Computed values

- amorphous InGaZnO_x (In/Ga/Zn molar ratio 3/1/2), In atom (bonded to 4 O and 1 H; to 5 O without the defect; 1.90 Å from the defect) at an O vacancy holding one H (charge +1; as H on metal; the missing O was bonded to 2 In and 2 Zn; nearest metals Zn at 1.8 Å, In at 2.1 Å, In at 2.5 Å, Zn at 2.6 Å and In at 3.1 Å): r²SCAN (remark: such values missed their lab check, which had only other elements; a learned potential made the glass) quadrupole coupling C_Q of ¹¹⁵In -101 MHz, field-gradient asymmetry η 0.74
- low-density amorphous InGaZnO4 (5.24 g/cm³), In atom (bonded to 6 O; 3.96 Å from the defect) at an O vacancy holding one H (charge +1; as H on metal; the missing O was bonded to 1 In, 1 Ga and 1 Zn; nearest metals Zn at 1.9 Å, In at 2.2 Å, Zn at 2.7 Å, Ga at 2.9 Å and In at 3.2 Å): LAK on r²SCAN geometries (remark: such values missed their lab check, which had only other elements; a learned potential made the glass) quadrupole coupling C_Q of ¹¹⁵In -129 MHz
- amorphous InGaZnO_x (In/Ga/Zn molar ratio 2/1/1), In atom (bonded to 6 O at 2.10 to 2.60 Å), defect-free, quenched sample 7: LAK on r²SCAN geometries (remark: such values missed their lab check, which had only other elements; a learned potential made the glass) quadrupole coupling C_Q of ¹¹⁵In 148 MHz
- amorphous InGaZnO_x (In/Ga/Zn molar ratio 4/1/1), In atom (bonded to 5 O; 3.92 Å from the defect) at an O vacancy (charge +2; the missing O was bonded to 2 In and 1 Ga; nearest metals In at 2.1 Å, In at 2.2 Å, Ga at 2.2 Å, In at 3.2 Å and In at 3.9 Å): LAK on r²SCAN geometries (remark: such values missed their lab check, which had only other elements; a learned potential made the glass) quadrupole coupling C_Q of ¹¹⁵In 244 MHz
- a-In-Ga-O (cation ratio In:Ga = 1:1), In atom (bonded to 6 O; 2.92 Å from the defect) at an O vacancy holding two H (charge +2; as one H on metal and a hydroxyl; the missing O was bonded to 2 In and 1 Ga; nearest metals Ga at 1.9 Å, In at 2.3 Å, In at 2.3 Å, Ga at 3.6 Å and In at 3.7 Å): HSE06 on r²SCAN geometries (remark: such values missed their lab check, which had only other elements; a learned potential made the glass) quadrupole coupling C_Q of ¹¹⁵In -207 MHz
- a-In-Ga-O (cation ratio In:Ga = 2:1), In atom (bonded to 6 O at 2.12 to 2.28 Å) (the higher in coupling of 2 such), defect-free, quenched sample 1: r²SCAN with semicore states (remark: such values missed their lab check, which had only other elements; a learned potential made the glass) quadrupole coupling C_Q of ¹¹⁵In 150 MHz
- amorphous form of In2O3, In atom (bonded to 5 O; 3.85 Å from the defect) at an O vacancy holding two H (charge +2; as one H on metal and a hydroxyl; the missing O was bonded to 4 In; nearest metals In at 2.0 Å, In at 2.3 Å, In at 2.4 Å, In at 3.0 Å and In at 3.7 Å): LAK on r²SCAN geometries (remark: such values missed their lab check, which had only other elements; a learned potential made the glass) quadrupole coupling C_Q of ¹¹⁵In -221 MHz
- amorphous InGaZnO_x (In/Ga/Zn molar ratio 10/1/1), In atom (bonded to 5 O; to 6 O without the defect; 2.71 Å from the defect) at an O vacancy (charge +2; the missing O was bonded to 4 In; nearest metals In at 2.1 Å, In at 2.3 Å, In at 2.7 Å, In at 2.9 Å and In at 3.2 Å): HSE06 on r²SCAN geometries (remark: such values missed their lab check, which had only other elements; a learned potential made the glass) quadrupole coupling C_Q of ¹¹⁵In -141 MHz
- amorphous InGaZnO_x (In/Ga/Zn molar ratio 1/1/2), In atom (bonded to 4 O and 1 H; to 5 O without the defect; 2.05 Å from the defect) at an O vacancy holding two H (charge +2; as one H on metal and a hydroxyl; the missing O was bonded to 3 In and 1 Zn; nearest metals Zn at 1.9 Å, In at 2.0 Å, In at 2.3 Å, In at 2.9 Å and Zn at 3.7 Å): LAK on r²SCAN geometries (remark: such values missed their lab check, which had only other elements; a learned potential made the glass) quadrupole coupling C_Q of ¹¹⁵In 224 MHz
- amorphous InGaZnO_x (In/Ga/Zn molar ratio 1/4/1), In atom (bonded to 5 O; to 6 O without the defect; 2.88 Å from the defect) at interstitial H (charge -1; as H on metal; nearest metals In at 1.9 Å, In at 2.0 Å, Zn at 2.8 Å, In at 2.9 Å and Ga at 3.2 Å): HSE06 on r²SCAN geometries (remark: such values missed their lab check, which had only other elements; a learned potential made the glass; usually not the lowest form at this charge) quadrupole coupling C_Q of ¹¹⁵In -203 MHz
- amorphous In-Ga-Zn oxide (In:Ga:Zn = 2:2:1), In atom (bonded to 5 O; to 6 O without the defect; 2.63 Å from the defect) at interstitial H (charge -1; as H on metal; nearest metals Zn at 1.6 Å, In at 2.3 Å, In at 2.6 Å, Ga at 3.4 Å and In at 3.6 Å): LAK on r²SCAN geometries (remark: such values missed their lab check, which had only other elements; a learned potential made the glass; usually not the lowest form at this charge) quadrupole coupling C_Q of ¹¹⁵In 218 MHz
- amorphous InGaZnO_x (In/Ga/Zn molar ratio 2/1/2), In atom (bonded to 5 O at 2.07 to 2.32 Å), defect-free, quenched sample 1: r²SCAN (remark: such values missed their lab check, which had only other elements; a learned potential made the glass) quadrupole coupling C_Q of ¹¹⁵In 249 MHz, field-gradient asymmetry η 0.65
- amorphous In-Ga-Zn oxide (In:Ga:Zn = 2:1:3), In atom (bonded to 6 O; 2.74 Å from the defect) (the higher in coupling of 2 such) at interstitial H (charge -1; as a hydroxyl; nearest metals Zn at 2.4 Å, Ga at 2.5 Å, In at 2.7 Å, In at 2.7 Å and In at 2.7 Å): LAK on r²SCAN geometries (remark: such values missed their lab check, which had only other elements; a learned potential made the glass; metals trap two of the electrons, and in HSE06 such forms are almost never as stable as charge +1; includes a lasting rearrangement of the glass) quadrupole coupling C_Q of ¹¹⁵In 114 MHz
- amorphous In-Ga-Zn oxide (In:Ga:Zn = 3:1:1), In atom (bonded to 6 O; 2.76 Å from the defect) at interstitial H (charge -1; as a hydroxyl; nearest metals Ga at 2.3 Å, In at 2.5 Å, In at 2.5 Å, In at 2.8 Å and Ga at 2.9 Å): LAK on r²SCAN geometries (remark: such values missed their lab check, which had only other elements; a learned potential made the glass; it may ionize in a larger cell; metals trap two of the electrons, and in HSE06 such forms are almost never as stable as charge +1; includes a lasting rearrangement of the glass) quadrupole coupling C_Q of ¹¹⁵In -268 MHz
- amorphous InGaZnO_x (In/Ga/Zn molar ratio 5/1/6), In atom (bonded to 6 O; 3.80 Å from the defect) at an O vacancy holding one H (charge -1; as H on metal; the missing O was bonded to 1 In, 1 Ga and 1 Zn; nearest metals In at 1.7 Å, In at 2.0 Å, In at 2.3 Å, Zn at 2.3 Å and Zn at 3.7 Å): r²SCAN (remark: such values missed their lab check, which had only other elements; a learned potential made the glass; the structure isn't a minimum in HSE06; metals trap two of the electrons, and in HSE06 such forms are almost never as stable as charge +1; the sign means little, as η is near 1) quadrupole coupling C_Q of ¹¹⁵In 116 MHz, field-gradient asymmetry η 0.98
- amorphous In-Zn oxide (In:Zn = 5:1), In atom (bonded to 5 O; 2.67 Å from the defect) at an O vacancy (charge +2; the missing O was bonded to 4 In; nearest metals In at 2.3 Å, In at 2.5 Å, In at 2.6 Å, In at 2.7 Å and Zn at 3.2 Å): LAK on r²SCAN geometries (remark: such values missed their lab check, which had only other elements; a learned potential made the glass) quadrupole coupling C_Q of ¹¹⁵In 306 MHz